{"compound": "monoclinic CrP2O7", "space_group": "P2_1", "method": "Boltzmann equation in r2SCAN+U", "remark": "without scattering by spins", "lattice thermal conductivity anisotropy κ_max/κ_min at 300 K (r2SCAN+U, BTE)": 1.91, "κ_lat along the lowest-conductivity axis (T = 300 K, BTE, r²SCAN+U) [W/(m K)]": 2.98, "r2SCAN+U BTE lattice thermal conductivity κ_lat at 300 K, averaged over x, y and z [W/(m K)]": 3.91, "mean phonon thermal conductivity κ_ph at 300 K and 50 nm grain size calculated using r2SCAN with a Hubbard U correction [W/(m K)]": 2.7}
{"compound": "orthorhombic MnPt3O6", "space_group": "Cmmm", "method": "Boltzmann equation in r2SCAN+U", "remark": "without scattering by spins", "lattice thermal conductivity anisotropy κ_max/κ_min at 300 K (r2SCAN+U, BTE)": 1.74, "κ_lat along the lowest-conductivity axis (T = 300 K, BTE, r²SCAN+U) [W/(m K)]": 23.34, "isotropically averaged lattice contribution to the thermal conductivity at 300 K (DFT+U, r2SCAN functional) [W/(m K)]": 31.6}